First-principles data

crystal	case	theory	result
NH3 adsorbed on Si-terminated IrSi(011) (axes b < a < c)	-	rev-vdW-DF2	zero-point energy change on adsorption 0.12 eV; net Bader charge on the adsorbate 0.02 e; work function change on adsorption (one adsorbate per 1.57 nm²) -0.79 eV; highest harmonic wavenumber of the adsorbate 3400 cm-1
PhEt adsorbed on Ru(0001)	PhEt: ethylbenzene	rev-vdW-DF2	zero-point energy change on adsorption -0.08 eV; net Bader charge on the adsorbate -0.36 e; work function change on adsorption (one adsorbate per 1.02 nm²) -1.18 eV; highest harmonic wavenumber of the adsorbate 3059 cm-1